Simulation summary

4H-silicon carbide, Be at the Si position complexed with Ti at the Si position (BeSi–TiSi), 4H polytype, charge 0, spin 1, on the hexagonal site of Si and the quasi-cubic site of Si, about Cs symmetry, nucleus: Si with 4 C at 1.87 to 1.90 Å, 1.87 Å from the atom with the most spin, mean of 2 alike; r2SCAN on HSE06 geometries (remark: rough, as it's sensitive to the k-mesh; the isotropic part lacks core polarization); A_iso(²⁹Si) 11.3 MHz; anisotropic part b of the silicon-29 hyperfine interaction (where A∥ = a + 2b) -1.27 MHz